{"compound": "Ac2AsH2Br", "space_group": "P-3m1", "method": "r2SCAN meta-GGA", "max. Γ phonon freq. (computed cell) [cm⁻¹]": 974.6}
{"compound": "CdPb4Se2Te3", "space_group": "C2/m", "method": "PET-MAD-S 1.6 (machine-learned potential)", "max. Γ phonon freq. (computed cell) [cm⁻¹]": 131.3}
{"compound": "ClHgI3Pb2", "space_group": "Cm", "method": "HISS", "max. Γ phonon freq. (computed cell) [cm⁻¹]": 149.4}
{"compound": "AlInO7Si2", "space_group": "C2", "method": "r2SCAN meta-GGA", "max. Γ phonon freq. (computed cell) [cm⁻¹]": 1093, "energy relative to the composition-weighted average of In2Si2O7 and Al2Si2O7 in their C2/m forms [meV/atom]": -7.619}